TiSi2 [Cmcm], O migration by the interstitial mechanism; RPBE on rescaled r²SCAN geometries (remark: not checked against measurements; reaching this path from the most stable site may cost more); migration barrier for diffusion in three dimensions (without zero-point energy): 0.94 eV; migration barrier for diffusion in three dimensions (with zero-point energy from r2SCAN): 0.92 eV